When Ni₈Sb (space group I4/mmm, tetragonal) is calculated with HSE06, the magnetization M is 0.56 μB per atom.
We ran mBEEF on Bi_S in Ag₂HgSnS₂Te₂ (space group C2, monoclinic) (site fraction 1/8) (remark: doubtful: it includes the strain energy of another functional's geometry) and found that its substitution energy E_sub is 1.12 eV.
We ran HSE06 on a (100) film of PdAuAg (about 9 Å thick (on the ordered crystal's own axes), with Cu for the outermost Ag) and found that its density of states N(E) averaged over approximately EF ± 0.2 eV is 0.250 states/eV per atom.
We ran r2SCAN+SOC on Zn₂GeTe₄(101) (space group I4̄2m, tetragonal) (5.3 Å thick film) (remark: doubtful: it includes the strain energy of another functional's geometry) and found that its surface formation energy is 0.23 J m⁻².
We ran HISS on a (110) slab of Mg₄AgIn₅ (thickness ≈ 9 Å) and found that its calculated energy band gap is 0.00 eV.
We ran r²SCAN on Ag₃NbSe₃Te (space group R3m, rhombohedral) and found that its average volume per atom is 30.4 Å³/atom.
When Cd₂Hg₂Zn₃Te₇ (space group Cm, monoclinic) is calculated with HSE06, the calculated largest Eg near the Fermi energy is 0.995 eV and the calculated energy gap between occupied and unoccupied states is 0.995 eV.
When Sc₂Cu₂Hf₂AsS₇ (space group P2₁/m, monoclinic) (middle dopant pair) is calculated with MS0 (remark: doubtful: it includes the strain energy of another functional's geometry), the binding energy Eb of the defect pair (negative for attraction) is -0.219 eV.